Computed values

Crystal; Symmetry; System; Theory; Result
B₂Co₂Y; I4/mmm, No. 139; -; r2SCAN meta-GGA; "crystallographic density Dx 6.46 g/cm³; energy relative to competing phases -48 meV/atom; E_coh 5.72 eV per atom; density of states at the Fermi level 0.30 per eV per atom"
tetrapalladium sulfide (Pd₄S); I4/mmm, No. 139; -; r2SCAN meta-GGA; total magnetic moment per atom 0.00 μ_B/atom
MoO₆SbY; P4̄2₁m, No. 113; neutral vacant molybdenum site; r2SCAN+U+rVV10; net magnetic moment of the vacancy supercell relative to the pristine supercell 0.00 μ_B
Ba4Sr2C9; C2/m; (13-1) surface; the study of adsorption in HSE06 (starting from r2SCAN's structures); "O adsorption energy (HSE06) -0.52 eV; S adsorption energy (HSE06) -1.82 eV; HSE06 adsorption energy difference ΔE_O* − ΔE_S* 1.29 eV"